Q: What does transition-state theory on PBE0-D3(BJ) give for the gas-phase reaction Al(tBu)3 + H2O → Al(tBu)2(OH) + isobutane (remark: not checked against measurements; the reactants first form a complex; the barrier from the reactants' complex may be much higher)?
A: The log10 of the pseudo-first-order rate coefficient (s⁻¹) at 200 °C under 100 Pa of the co-reactant is 4.5, the log10 of the pseudo-first-order rate coefficient (s⁻¹) at 300 °C under 100 Pa of the co-reactant is 4.1 and the log10 of the pseudo-first-order rate coefficient (s⁻¹) at 400 °C under 100 Pa of the co-reactant is 3.9.

Q: What does r2SCAN+rVV10//rev-vdW-DF2 give for Rh(cyclo[CH2CHCHCHCHCH])(EtCp) adsorbed on Rh(211) (remark: the same calculation in rev-vdW-DF2 missed its lab check; a bond is so stretched that an adsorbate may be little more than its pieces; some starts fell apart, so it may be short-lived; the slab's lower magnetic state isn't used)?
A: The formation energy relative to Rh(s), CH4(g) and H2(g) is 9.98 eV.

Q: What does optB88-vdW//r2SCAN+rVV10 give for the reaction SiH(NMe2)3 → Si(NMe2)3* + H* (SiH(NMe2)3 = tris(dimethylamino)silane) on bare ruthenium(0001) (slab cell with a surface area of 1.01 nm²) (remark: not checked against measurements)?
A: The reaction energy with the products still adsorbed, referenced to the separated reactants is -3.07 eV.

Task: estimate the r2SCAN+rVV10 result for a Si dangling bond (backed by three O) near the interface of SiO2 on Si0.75Ge0.25(001) strained to Si (3.6 Å into the amorphous SiO2 from interface 2, total charge 0, reaction: Si• + H2 → Si-H + H) (remark: one path at one site in one model; the same calculation in HSE06 missed its lab check).
Answer: forward barrier height 0.47 eV

Task: estimate the PBEsol + non-self-consistent spin-orbit coupling on rescaled r2SCAN geometries result for an isolated 3 nm thick (111) slab of cubic Mo in No. 229 (thickness 33 ML, temperature 300 K, current direction [1-21]) (remark: not checked against measurements).
Answer: ballistic conductance per width G/W at -0.2 eV relative to the Fermi level 20.5 G₀/nm, ballistic conductance per width G/W at -0.1 eV relative to the Fermi level 21.1 G₀/nm, ballistic conductance per width G/W at +0.1 eV relative to the Fermi level 18.6 G₀/nm and ballistic conductance per width G/W at +0.2 eV relative to the Fermi level 20.5 G₀/nm

Task: estimate the PBE0-D3(BJ)//ωB97X-D3(BJ) result for the gas-phase dissociation WCl5(NHMe) → WCl4(NHMe) + Cl (remark: not checked against measurements).
Answer: dissociation energy at 0 K 2.06 eV

Task: estimate the DFT-r2SCAN result for H interstitial in amorphous In-Ga-Zn-O (In:Ga:Zn = 3:1:2) (defect charge -1, H bridging two Zn at 1.64 and 1.79 Å, H to nearest O 2.77 Å) (remark: a learned potential made the glass; this method's wavenumbers just missed their lab check).
Answer: highest harmonic vibrational frequency of H 1488 cm-1 and Bader charge of H -0.42 e

Q: What does HSE06 ΔSCF on r2SCAN geometries give for interstitial Ag in β-Si3N4 in P63/m (charge +1, atom: N with 3 Si at 1.76 to 1.77 Å and 1 Ag at 2.39 Å, 2.4 Å from the defect) (remark: such values missed their lab check)?
A: The N 1s binding energy shift with respect to the corresponding site in the pristine bulk is 0.82 eV and the N 1s core-level shift with respect to the site-averaged pristine bulk value is 0.92 eV.

Task: estimate the r2SCAN+rVV10 result for SiCl4 on fluorinated α-Al2O3(1-102), terminal F density 8.2 nm⁻², bridging F density 8.2 nm⁻² (molecular adsorption, coverage 0.82 nm⁻²) (remark: the surface is metastable, as it has a lower form; at best metastable, as a reacted form is lower in r2SCAN+rVV10).
Answer: E_def(surface) 0.34 eV, adsorbate contribution to the deformation energy 0.27 eV, interaction term of the adsorption energy, with adsorbate and surface in their deformed geometries -1.94 eV, change in nonlocal dispersion energy on adsorption -0.44 eV, adsorption ΔZPE 0.03 eV and highest harmonic vibrational frequency of the adsorbate 675 cm-1

Q: What does PBE0-D3(BJ) give for gaseous InMe3(CO)?
A: The shortest center-to-ligand In-C distance is 2.170 Å, the longest In–C distance from central atom to ligand is 2.736 Å, the intrinsic atomic orbital (IAO) charge of the central In atom is 0.89 e and the Bader partial charge on the In centre is 1.25 e.

Task: estimate the PBEsol + transition-state theory with r2SCAN vibrations result for interstitial Hf in Hf2Si in I4/mcm (remark: the same calculation in r2SCAN missed its lab check on diffusion in compounds; a lower path may exist).
Answer: log10(D_defect,c / cm² s⁻¹) at 300 °C -7.8

Task: estimate the B2GP-PLYP-D3(BJ)//ωB97X-D3(BJ) result for the gas-phase dissociative electron attachment e⁻ + ScO(OH) → ScO + OH⁻ (remark: not checked against measurements).
Answer: thermodynamic threshold (T = 0 K) 2.94 eV

Q: What does r2SCAN-D4//ωB97X-D3(BJ) give for the gas-phase reaction HfCpCl3 + Si(OH)(OSiH3)3 → Hf(OSi(OSiH3)3)CpCl2 + HCl (second reactant: a molecular model of a lone silanol; surface modeled: silica) (remark: not checked against measurements)?
A: The molar reaction enthalpy ΔrH at T = 298 K is -6.0 kJ/mol.

Q: What does r2SCAN ΔSCF on r2SCAN+rVV10 geometries give for a surface Ru atom (bonded to 6 Al and 4 Ru, and to 2 C of the adsorbate; 0.2 Å above the adsorbate-free surface's top heavy atom; one of 2 alike) beside intact adsorbed pyridine on bare, unpassivated (110) RuAl (adsorbate coverage of 1.00 per nm²) (remark: its lab check passed, but had no case like this; its calibration, in a metal, may not carry over)?
A: The Ru 3d5/2 BE (vs. EF, one-point calibration to experiment) is 278.93 eV.

Task: estimate the transition-state theory on rev-vdW-DF2//r2SCAN+rVV10 result for the reaction O-H* + Ru(cymene)(chd) → O-Ru(cymene)(chd·H)* (Ru(cymene)(chd) = (1,3-cyclohexadiene)(p-cymene)ruthenium) at a full inhibitor layer of (dimethylamino)trimethylsilane (bound by SiMe3(NMe2) + H* → SiC3H9* + C2H7N; 2.8 per nm²) on amorphous SiO2 with 4.1×10¹⁴ OH/cm² (1.45 nm² supercell, gas pressure 10 Pa) (remark: not checked against measurements; a spectator ligand has slipped on or left its metal; one patch of a glass that a learned potential made; the product can fall back, so it assumes a further step that takes 1 s; the slab has a lower form; with estimated vibrations).
Answer: log10 of the site-normalised net rate (s⁻¹) at 150 °C, parallel reactions not considered -37.7, log10 of the site-normalised net rate (s⁻¹) at 250 °C, parallel reactions not considered -33.6 and log10 of the site-normalised net rate (s⁻¹) at 350 °C, parallel reactions not considered -30.8

Q: What does RPBE ΔSCF on r2SCAN+rVV10 geometries give for a Mo atom (in C5MoO5; bonded to 3 C and 2 O, and to 3 Ir of the surface) of reacted Mo(CO)6 (split into C5MoO5 (on Ir and O) and CO (on Ir)) on Ir(111), with a quarter layer of O in fcc hollows (2×2) (coverage 0.98 per nm²) (remark: not checked against measurements; other products may be lower; less sure for a transition metal in a compound)?
A: The Mo 3d5/2 core-level shift vs. Mo bonded to 6 C in gaseous molybdenum hexacarbonyl (adsorbate-free surface work function added) is -1.01 eV.

Task: estimate the r2SCAN-D4//ωB97X-D3(BJ) result for the gas-phase reaction CoCp(CO) + Si(NH2)(OSiH3)3 → CoH(NHSi(OSiH3)3)Cp(CO) (second reactant: a molecular model of an amino group on oxide; surface modeled: silicon oxynitride) (remark: not checked against measurements).
Answer: ΔH‡ (298 K, singlet path, vs. separated reactants) 22.5 kJ/mol

Task: estimate the scalar-relativistic Hartree-Fock result for a free pair of neutral barium and gold atoms (lowest electronic state found, unrestricted calculation) (remark: unlike r2SCAN's).
Answer: net number of unpaired electrons at 0.7 Å 5

Task: estimate the dielectric-dependent range-separated hybrid r2SCAN result for C on S's site in free-standing monolayer 2H-WS2.
Answer: most stable charge state for EF at midgap 0.00 e, most positive thermodynamically stable charge 0.00 e and lowest thermodynamically stable charge state -1 e

Task: estimate the PBEsol + transition-state theory with r2SCAN vibrations result for the Si surface vacancy on Fe2P-structured Pd2Si(0001) with mixed Pd–Si termination (most stable bulk-truncated termination) (remark: the same calculation in r2SCAN missed its lab check on pure metals' adatoms; the vibrations may not be converged with the k-points; the crystal distorts easily, so it may depend on the cell; may be far off, as the crystal is nearly unstable).
Answer: log10[D_defect (cm²/s)] at T = 300 °C -11.1, log10 of the mass-transfer surface diffusivity δs·Ds in cm^3/s at 100 °C, stoichiometric composition -34.6, log10 of the mass-transfer surface diffusivity δs·Ds in cm^3/s at 300 °C, stoichiometric composition -25.7 and log10 of the mass-transfer surface diffusivity δs·Ds in cm^3/s at 400 °C, stoichiometric composition -23.1

Task: estimate the LDA on r2SCAN geometries result for slip by 1/3[-12-10] on the (10-10) plane in hexagonal BeO in No. 186 (glide between the more closely spaced pair of atomic layers, 0.78 Å apart) (remark: not checked against measurements).
Answer: unstable stacking-fault energy, relaxed only along the normal 3143 mJ/m²

Q: What does DD-RSH-CAM give for interstitial Ta in ferroelectric LiNbO3 in R3c (remark: the guest may have taken a host atom's site; this charge state isn't settled)?
A: The nearest-neighbour Ta–O distance, charge state +5 is 1.91 Å and the nearest-neighbour Ta–O distance, charge state +4 is 1.92 Å.

Task: estimate the B2GP-PLYP-D3(BJ)//ωB97X-D3(BJ) result for the dissociative (e,2e) ionization of gas-phase GeCl(NH2)3 to NH2⁺ and neutral GeCl(NH2)2 (remark: not checked against measurements).
Answer: thermodynamic threshold (T = 0 K) 14.77 eV

Task: estimate the DFT-r2SCAN result for an O atom (bonded to 1 In, 1 Ga and 1 Zn; 3.96 Å from the defect) at interstitial H (charge -1; as a hydroxyl; nearest metals Ga at 2.5 Å, In at 2.7 Å, Zn at 3.0 Å, In at 3.4 Å and In at 3.5 Å) in a-InGaZnO4 model prepared by cooling at 270 K/ps (remark: not checked against measurements; a learned potential made the glass; it may ionize in a larger cell; metals trap two of the electrons, and in HSE06 such forms are almost never as stable as charge +1; without the cell's charged background, about 0.2 eV higher per unit of positive charge; with the core hole its sign may differ).
Answer: initial-state O 1s core-level shift (CLS) from the mean O binding energy in the defect-free film -0.43 eV and initial-state chemical shift of the O 1s XPS binding energy from the same atom's defect-free value -0.35 eV

Task: estimate the DFT-PBEsol result for Lu-doped layered hexagonal AlN (41.7% of cation sites, layers held flat) (zero stress, one Al28Lu20N48 special quasirandom structure (SQS)) (remark: not checked against measurements).
Answer: cell length a 3.551 Å and c lattice parameter 4.465 Å

Task: estimate the DFT-r2SCAN result for an O atom (bonded to 3 Ga; to 1 In and 2 Ga without the defect; 2.43 Å from the defect) at interstitial H (charge -1; as H on metal; nearest metals Ga at 1.7 Å, In at 2.0 Å, Ga at 3.1 Å, Ga at 3.2 Å and Ga at 3.2 Å) in amorphous oxide of In and Ga in the atomic ratio 1:5 (remark: not checked against measurements; a learned potential made the glass; usually not the lowest form at this charge; includes a lasting rearrangement of the glass; without the cell's charged background, about 0.2 eV higher per unit of positive charge; with the core hole its sign may differ).
Answer: initial-state O 1s core-level shift (CLS) from the mean O binding energy in the defect-free film -0.43 eV and initial-state chemical shift of the O 1s XPS binding energy from the same atom's defect-free value -0.38 eV

Q: What does DFT-PBEsol give for monoclinic P21/c ZrO2 doped with 6.25% Ge on the cation sites (zero stress, one Zr30Ge2O64 special quasirandom structure (SQS)) (remark: not checked against measurements)?
A: The relative energy (polar Pca2_1 phase = 0) is -45.9 meV per formula unit.

Q: What does binary-encounter-Bethe (BEB) theory on Hartree-Fock orbitals with an ωB97M-V threshold give for gaseous SiCl(NMe2)3 (name: chlorotris(dimethylamino)silane) (remark: not checked against measurements)?
A: The Maxwellian electron-impact ionization rate coefficient at Te = 2 eV is 8.7e-16 m³/s, the Maxwellian electron-impact ionization rate coefficient at Te = 3 eV is 6e-15 m³/s, the Maxwellian electron-impact ionization rate coefficient at Te = 5 eV is 3.7e-14 m³/s and the Maxwellian electron-impact ionization rate coefficient at Te = 10 eV is 1.9e-13 m³/s.

Q: What does r2SCAN + T-matrix and Boltzmann transport give for a substitutional C impurity at the O site in tetragonal GeO2 (neutral defects, 1 × 10²⁰ cm⁻³, directionally averaged) (remark: this method missed its lab check; the change in the bonds probably reaches beyond the atoms calculated)?
A: The phonon thermal conductivity kph at 300 K for a Casimir length of 20 nm is 14.0 W/m-K, the phonon thermal conductivity kph at 300 K for a Casimir length of 100 nm is 24.7 W/m-K and the phonon thermal conductivity kph at 300 K for a Casimir length of 1000 nm is 37.4 W/m-K.

Q: What does PBE0-D3(BJ)//ωB97X-D3(BJ) give for the gas-phase electron-impact dissociative ionization e + RuCl(NH2) → Ru(NH2)⁺ + Cl + 2e (remark: not checked against measurements)?
A: The thermodynamic threshold (T = 0 K) is 11.38 eV.

Task: estimate the DFT-r2SCAN result for an isolated 1.91 nm thick (110) slab of cubic IrAl in No. 221 (9 ML thick).
Answer: N(EF) 0.203 states/(eV atom)

Task: estimate the r2SCAN ΔSCF on HSE06 geometries result for an O atom (bonded to 2 Si at 1.62 to 1.63 Å with an angle of 148°; 2.0 Å from the defect's centre; 0.7 Å into the Si from the interface) at a Si dangling bond (backed by two Si and one O) with added F (charge 0; 0.7 Å into the Si from the interface) in a stack of SiO2 on (001) silicon (remark: atoms' shifts narrowly missed their lab check; one small model of the interface; includes this model's interface dipole).
Answer: O 1s core-electron binding energy shift (ΔCEBE), zeroed at the interior average of the amorphous SiO2 film without the defect -1.30 eV